Compound & System & Theory & Remark & Result \\
\hline
non-crystalline Ga-Zn oxide of metal composition Ga:Zn = 1:1 & O atom (neighbours Ga at 1.85 Å (which has 4 O), Ga at 1.91 Å (4 O), Zn at 2.11 Å (4 O); 1.55 Å from the defect) at an O vacancy (charge +2; the missing O was bonded to 2 Ga and 2 Zn; nearest metals Ga at 1.8 Å, Ga at 2.0 Å, Zn at 2.1 Å, Zn at 2.6 Å and Zn at 3.4 Å), broadening of 1 eV, energy axis shifted so the ZnO peak matches experiment & r²SCAN with half a core hole & not checked against measurements; a learned potential made the glass & peak cross-section of the O K-edge absorption (1st of 3 peaks) 1.27 Mb; peak cross-section of the O K-edge absorption (2nd of 3 peaks) 0.65 Mb; peak cross-section of the O K-edge absorption (3rd of 3 peaks) 0.43 Mb \\
otherwise H-terminated Si(110) & band of the bend of SiH bonded to three Si (8 modes per cell) at the reacting site after the step GeCl4(g) → GeCl3* + Cl* (at two bonded surface atoms (bare Si and bare Si)), 1.3 nm² supercell & DFT-PBEsol & not checked against measurements; the product may have lower forms & infrared intensity (per cell, field normal to the surface) 2.8 km/mol \\
In-Ga-Zn oxide (amorphous, 2:1:2 metal atomic ratio) & 9 non-hydroxyl O atoms (those within 4 Å of the defect) at interstitial H (charge -1; as a hydroxyl; nearest metals Zn at 2.5 Å, In at 2.7 Å, In at 2.8 Å, In at 3.0 Å and Zn at 3.1 Å) & DFT-r2SCAN & not checked against measurements; a learned potential made the glass; metals trap two of the electrons, and in HSE06 such forms are almost never as stable as charge +1; includes a lasting rearrangement of the glass; without the cell's charged background, about 0.2 eV higher per unit of positive charge & mean initial-state O 1s binding-energy shift (relative to the same atoms without the defect) -0.16 eV \\
HfO$_{2}$(001) (monoclinic, clean surface) & C atom (in C2H5; bonded to 3 H and C) of reacted AlEt3 (split into C4H10Al (on Hf and O) and C2H5 (on Hf)), adsorption density 0.95 nm⁻² & PBEsol ΔSCF on r²SCAN+rVV10 geometries & not checked against measurements; the surface is metastable, as it has a lower form; other products may be lower & core-level C 1s binding-energy shift (relative to C bonded to 3 H and C in gaseous AlEt3) -0.78 eV \\
non-crystalline In-Zn oxide of metal composition In:Zn = 1:2 & O atom (neighbours Zn at 1.88 Å (which has 3 O), Zn at 1.99 Å (4 O), Zn at 2.14 Å (4 O), In at 2.20 Å (6 O); 3.05 Å from the defect) at an O vacancy (charge +2; the missing O was bonded to 4 Zn; nearest metals Zn at 2.0 Å, Zn at 2.1 Å, Zn at 2.3 Å, Zn at 2.5 Å and Zn at 3.5 Å), broadening of 1 eV, energy axis shifted so the ZnO peak matches experiment & LAK with a full core hole on r²SCAN geometries & such values missed their lab check; a learned potential made the glass; includes a lasting rearrangement of the glass & onset of the O K-edge absorption (where the cross-section reaches 0.25 Mb) 531.40 eV; centroid of the O K-edge absorption (over 528 to 548 eV) 538.35 eV; peak energy of the O K-edge absorption (1st of 3 peaks) 534.6 eV; peak energy of the O K-edge absorption (2nd of 3 peaks) 538.8 eV; peak energy of the O K-edge absorption (3rd of 3 peaks) 545.8 eV \\
polar Pca2₁ ZrO$_{2}$ containing Ca on 6.25% of cation sites together with compensating O-site vacancies on 3.12% of O sites & in-plane lattice fixed to the polar phase's (001) plane at +2% biaxial strain, most stable orientation of this phase, one Zr$_{30}$Ca$_{2}$O$_{62}$ special quasirandom structure & HSE06 on r²SCAN+rVV10 geometries & not checked against measurements; the polar phase is strongly distorted & energy relative to the polar Pca21 film -19.7 meV per formula unit \\
SiBr$_{3}$N(CH$_{3}$)$_{2}$* on Si-terminated ZrSi$_{2}$(021) (c < a < b) & - & rev-vdW-DF2 & this method missed its lab check & adsorption energy (negative if bound) -0.77 eV; formation energy (against CH4(g), NH3(g), SiH4(g), HBr(g) and H2(g)) -1.72 eV \\
a-InGaZnO$_{4}$ (6.9 OH/nm²) & Cl atom (in Cl2HHfO; bonded to Hf; accepting an H bond from O; one of 2 alike) of the adsorbed product of the step O-HfCl3* + H2O → O-HfCl2(OH)* + HCl (earlier: HfCl4 binds at O-H and loses Cl as HCl), adsorption density 0.86 nm⁻² & PBEsol ΔSCF on r²SCAN+rVV10 geometries & its lab check passed, but had no case like this; one small patch, and a learned potential made the glass; the surface is metastable, as it has a lower form; the product may have lower forms & core-level Cl 2p3/2 binding energy (from the vacuum level of the adsorbate-free surface, calibrated to one measured line) 202.57 eV \\
additional nickel atom in the amorphous Zr$_{2}$Al$_{2}$O$_{7}$ matrix & charge state -1, E$_{F}$ at midgap, averaged over the lowest-energy site of each cell & r²SCAN+rVV10 on r²SCAN geometries & not checked against measurements; a learned potential made the glass; charge or spin leaves the guest in some cells & solution energy (against bulk Ni) 3.67 eV; solution energy (against a free Ni atom) -1.17 eV \\
substitutional F at the O site in a-InGaZnO with In:Ga:Zn = 1:3:6 & O site, originally CN = 3 with r(O–Ga) = 1.82, 1.90 Å and r(O–Zn) = 2.02 Å & DFT-r2SCAN & a learned potential made the glass; not checked against measurements; one site in one model & Fermi level, counted upwards from the conduction band minimum, at which the ion takes two electrons and parts into a neutral O vacancy and a distant ion (charge +1) 0.15 eV \\
dissociative electron attachment to gas-phase SnF$_{4}$(PH$_{3}$) producing SnF$_{4}$⁻ and PH$_{3}$ & - & CCSD(T)//ωB97X-D3(BJ) & not checked against measurements & thermochemical threshold energy at 0 K -1.82 eV \\
Ga1 P1 & N–Si complex (NP–SiGa), charge 0, spin 1/2, about Cs symmetry, nucleus: Ga with 4 P at 2.35 to 2.41 Å, 4.07 Å from the atom with the most spin, mean of 2 alike & PBEsol on HSE06 geometries & probably depends on the cell's size; the isotropic part lacks core polarization & isotropic ⁶⁹Ga hyperfine coupling a 186 MHz; axial ⁶⁹Ga hyperfine coupling b (A∥ = a + 2b) 4.13 MHz \\